Calculated properties

monoclinic HfO2 in P21/c, Ba on Hf's site next to Sn on Hf's site, in its lowest form at each charge
functional: DD-r2SCAN
remark: the supercell may bias an open shell's anisotropy; not checked against measurements
slope of the formation energy with tensile biaxial strain in the (001) plane (charge -1, Fermi level at the valence band top): -335 meV/%
slope of the formation energy with tensile strain under uniaxial stress along [100] (charge -1, Fermi level at the valence band top): -131 meV/%

4H-SiC in P6$_{3}$mc, Cl$_{\mathrm{C}}$-As$_{\mathrm{Si}}$ associate, 4H polytype, charge +1, spin 1/2, on the hexagonal site of C and the hexagonal site of Si, about Cs symmetry, nucleus: Si with 3 C at 1.83 Å and 1 Cl at 2.45 Å, with the most spin
functional: HSE06 hybrid DFT
remark: the isotropic part lacks core polarization
isotropic ²⁹Si hyperfine coupling a: -98.8 MHz
axial ²⁹Si hyperfine coupling b (A∥ = a + 2b): -43.2 MHz